DFT results

crystal; space group; system; functional; result
TiMo3S4Te4; No. 156; -0.5% uniaxial strain parallel to [11-20]; r2SCAN meta-GGA; D(E) averaged from about 0.4 eV below to about 0.4 eV above E_F 0.320 states/eV per atom
BeAg2GeS4; I-4; +3.38% shear strain between [110] and [001]; mBEEF; "ΔE vs. the undeformed cell 2.128 meV atom⁻¹; shear component of the stress tensor 1.034 GPa"
ScInAl2O6; No. 164; at 12 GPa; MACE-MPA-0 (machine-learned potential); mean atomic volume 10.3 Å³/atom
KTl3F4; No. 6; -; DFT (PBEsol); CBM effective mass 0.59 m₀